Calculated properties

BaBiF6 (R-3m) by r2SCAN meta-GGA → quadrupole coupling size (Bi) 158 MHz, highest NQR line (Bi) 26.3 MHz, field gradient Vzz (F) 11.2 ×10²¹ V/m², field gradient's asymmetry (F) 0.32
orthorhombic ZrCoZn4 (Pmma, No. 51) by r2SCAN meta-GGA → quadrupole coupling size (Co) 46.6 MHz, highest NQR line (Co) 9.99 MHz
orthorhombic CoRuIr2O8 (Cmmm, No. 65) by r2SCAN+U → quadrupole coupling size (Ru) 124 MHz, highest NQR line (Ru) 36.1 MHz
orthorhombic CaPd2Au5 (Pbam, No. 55) by r2SCAN meta-GGA → quadrupole coupling size (Pd) 45.2 MHz, highest NQR line (Pd) 13.2 MHz